Task: estimate the r2SCAN with HSE06 band edges result for interstitial Sr in Sr2TaN3 [Cmc21] (in the growth that favours it most) (remark: further charges may be stable).
Answer: formation energy with Fermi level at valence band top (charge +2) -0.92 eV

Q: What does r2SCAN with HSE06 band edges give for interstitial N (N_{i}) in Ca4GeN4 [#14] (in the growth regime where the defect forms most readily) (remark: further charges may be stable)?
A: The formation energy with Fermi level at valence band top (charge +3) is -0.13 eV and the formation energy with Fermi level at valence band top (charge +2) is -0.11 eV.

Task: estimate the r2SCAN with HSE06 band edges result for C on the O site (CO) in Bi2W2O9 [#60] (defect on 8d at 0.25, 0.01, 0.41, under the growth conditions where it forms most easily) (remark: further charges may be stable).
Answer: formation energy with Fermi level at valence band top (charge +2) -0.24 eV

Task: estimate the r2SCAN with HSE06 band edges result for S on N's site in ThNF [R-3m] (in the growth that favours it most).
Answer: formation energy with Fermi level at valence band top (charge +1) -0.48 eV

Task: estimate the r2SCAN with HSE06 band edges result for Gd on the Li site (GdLi) in Li8Nb2O9 [#2] (2i site, fractional coordinates 0.29, 0.63, 0.05, growth regime where this defect forms most readily) (remark: further charges may be stable).
Answer: formation energy with Fermi level at valence band top (charge +2) -5.99 eV, formation energy with Fermi level at valence band top (charge +1) -1.84 eV and formation energy with Fermi level at valence band top (charge 0) 2.58 eV

Q: What does r2SCAN with HSE06 band edges give for Gd on Cd's site in CdGeAsP [I212121] (in the growth that favours it most)?
A: The formation energy with Fermi level at valence band top (charge +1) is 1.27 eV.

Q: What does r2SCAN+rVV10 with HSE06 band edges give for F on the Se site (FSe) in As2TeSe2 [#12] (4i site, fractional coordinates 0.14, 0, 0.97, growth regime where this defect forms most readily)?
A: The formation energy with Fermi level at valence band top (charge +1) is 0.33 eV and the formation energy with Fermi level at valence band top (charge -1) is 2.02 eV.

Q: What does r2SCAN with HSE06 band edges give for N on the O site (NO) in pyrochlore La2Hf2O7 (8a site, fractional coordinates 0.12, 0.12, 0.12, growth limit where the defect forms most readily)?
A: The formation energy with Fermi level at valence band top (charge +2) is -0.24 eV and the formation energy with Fermi level at valence band top (charge 0) is 2.57 eV.

Q: What does r2SCAN with HSE06 band edges give for F on the O site (FO) in GaNbO4 [#12] (4i site, fractional coordinates 0.14, 0, 0.02, growth regime where this defect forms most readily) (remark: further charges may be stable)?
A: The formation energy with Fermi level at valence band top (charge 0) is 0.94 eV.

Q: What does r2SCAN+rVV10 with HSE06 band edges give for Cr on the Te site (CrTe) in β-Tl2TeO3 (in the growth regime where the defect forms most readily)?
A: The formation energy with Fermi level at valence band top (charge +1) is -0.19 eV.

Task: estimate the r2SCAN with HSE06 band edges result for Hf on the Nd site (HfNd) in Nd(IO3)3 [#14] (at the chemical potentials of the host's decomposition phases).
Answer: formation energy with Fermi level at valence band top (charge +1) -0.30 eV

Task: estimate the r2SCAN with HSE06 band edges result for La on the Ba site (LaBa) in Ba5Pt2O9 [#150] (2d (1/3, 2/3, z) with z = 0.25, growth limit where the defect's ΔHf is lowest) (remark: further charges may be stable).
Answer: formation energy with Fermi level at valence band top (charge +1) -1.33 eV

Q: What does r2SCAN with HSE06 band edges give for the O vacancy (Vac_{O}) in scheelite LuVO4 (in the growth regime where the defect forms most readily)?
A: The formation energy with Fermi level at valence band top (charge 0) is 2.12 eV.

Task: estimate the r2SCAN with HSE06 band edges result for La on Ba's site in BaGa2Ge2O8 [P21/c] (in the growth that favours it most) (remark: further charges may be stable).
Answer: formation energy with Fermi level at valence band top (charge +1) -2.81 eV

Q: What does r2SCAN with HSE06 band edges give for interstitial F (F_{i}) in YInF6 [#225] (in the growth regime where the defect forms most readily)?
A: The formation energy with Fermi level at valence band top (charge +1) is 0.50 eV.

Q: What does r2SCAN with HSE06 band edges give for interstitial Hg (Hg_{i}) in Hg2ZnS3 [#36] (in the growth regime where the defect forms most readily) (remark: further charges may be stable)?
A: The formation energy with Fermi level at valence band top (charge +2) is -0.55 eV, the formation energy with Fermi level at valence band top (charge +1) is 0.69 eV and the formation energy with Fermi level at valence band top (charge 0) is 1.94 eV.

Task: estimate the r2SCAN with HSE06 band edges result for Sb on Sn's site in SnGe3O8 [Immm] (in the growth that favours it most) (remark: further charges may be stable).
Answer: formation energy with Fermi level at valence band top (charge 0) 0.54 eV

Task: estimate the r2SCAN with HSE06 band edges result for interstitial H (H_{i}) in KZr(HPO4)(PO4) [#13] (in the growth regime where the defect forms most readily).
Answer: formation energy with Fermi level at valence band top (charge -1) 5.58 eV

Q: What does r2SCAN with HSE06 band edges give for Cl on the O site (Cl_{O}) in beta-AgVO3 [#8] (2a position, fractional coordinates 0.43, 0, 0.85, equilibrated with the crystal's decomposition phases) (remark: further charges may be stable)?
A: The formation energy with Fermi level at valence band top (charge +1) is -0.32 eV.

Q: What does r2SCAN with HSE06 band edges give for S on the F site (SF) in Na2CaZrSi2O7F2 [#14] (crystallographic site 4e at (0.37, 0.13, 0.99), synthesis conditions most favoring the defect) (remark: further charges may be stable)?
A: The formation energy with Fermi level at valence band top (charge +1) is 0.15 eV.

Q: What does r2SCAN with HSE06 band edges give for N on the O site (NO) in cation-ordered rock salt Li3NbO4 (Wyckoff 8c, x = 0.11, y = 0.11, z = 0.11, in the chemical potential limit that most favors the defect) (remark: further charges may be stable)?
A: The formation energy with Fermi level at valence band top (charge +2) is -0.94 eV.

Task: estimate the r2SCAN with HSE06 band edges result for interstitial Ca (Ca_{i}) in CaAg2O4 [#88] (at the chemical potentials of the host's decomposition phases) (remark: further charges may be stable).
Answer: formation energy with Fermi level at valence band top (charge +2) 1.09 eV

Task: estimate the r2SCAN with HSE06 band edges result for Mo on the vanadium site (Mo_{V}) in V2WO8 [#8] (2a site, fractional coordinates 0.38, 0, 0.21, growth limit where the defect forms most readily) (remark: further charges may be stable).
Answer: formation energy with Fermi level at valence band top (charge +1) -2.60 eV

Task: estimate the r2SCAN+rVV10 with HSE06 band edges result for S on O's site in C6H4CsNO3 [P21/c] (site 4e at 0.3 0.07 0.97, in equilibrium with the phases into which the crystal would decompose).
Answer: formation energy with Fermi level at valence band top (charge +1) 0.02 eV

Task: estimate the r2SCAN with HSE06 band edges result for Sb on Sn's site in Sr4Hf3SnO12 [P-1] (in the growth that favours it most).
Answer: formation energy with Fermi level at valence band top (charge 0) 1.55 eV

Task: estimate the r2SCAN with HSE06 band edges result for a Hf-on-Mg antisite (HfMg) in MgHf2O5 [#63] (in the growth regime where the defect forms most readily).
Answer: formation energy with Fermi level at valence band top (charge -4) 25.36 eV

Q: What does r2SCAN with HSE06 band edges give for interstitial W (W_{i}) in Ba2WO3F4 [#9] (in the growth regime where the defect forms most readily) (remark: further charges may be stable)?
A: The formation energy with Fermi level at valence band top (charge +6) is -15.66 eV, the formation energy with Fermi level at valence band top (charge +5) is -13.66 eV, the formation energy with Fermi level at valence band top (charge +4) is -10.67 eV, the formation energy with Fermi level at valence band top (charge +3) is -7.35 eV, the formation energy with Fermi level at valence band top (charge +2) is -2.96 eV and the formation energy with Fermi level at valence band top (charge +1) is 0.89 eV.

Task: estimate the r2SCAN with HSE06 band edges result for W on Nb's site in Li7NbO6 [R3] (in the growth that favours it most) (remark: The perfect crystal gains by a distortion that a defect or a carrier set off in another calculation, so it is probably unstable at 0 K, and these numbers are for the undistorted form).
Answer: formation energy with Fermi level at valence band top (charge +1) -3.23 eV, formation energy with Fermi level at valence band top (charge 0) 0.81 eV and formation energy with Fermi level at valence band top (charge -1) 5.68 eV

Q: What does r2SCAN+rVV10 with HSE06 band edges give for S on the F site (SF) in C32H28F6N8O4Zn [#2] (2i, frac. coords. 0.5 1.0 0.66, atomic μ fixed by the host's decomposition phases)?
A: The formation energy with Fermi level at valence band top (charge +1) is -0.46 eV.

Task: estimate the r2SCAN with HSE06 band edges result for In on Al's site in Ag2InAlO4 [P-3m1] (in equilibrium with the phases into which the crystal would decompose) (remark: Its formation energy is below zero at every Fermi level, so either the crystal takes up this defect in bulk, or a competing phase that would limit it isn't listed).
Answer: formation energy with Fermi level at valence band top (charge 0) -0.81 eV

Q: What does r2SCAN with HSE06 band edges give for C on the O site (CO) in BaTiO3 [#20] (Wyckoff 8c, x = 0.0, y = 0.16, z = 0.92, in the chemical potential limit that most favors the defect)?
A: The formation energy with Fermi level at valence band top (charge +4) is -6.55 eV and the formation energy with Fermi level at valence band top (charge +3) is -3.82 eV.

Task: estimate the r2SCAN+rVV10 with HSE06 band edges result for interstitial Bi (Bi_{i}) in Bi6TeO12 [#148] (in the growth regime where the defect forms most readily) (remark: further charges may be stable).
Answer: formation energy with Fermi level at valence band top (charge +3) -1.13 eV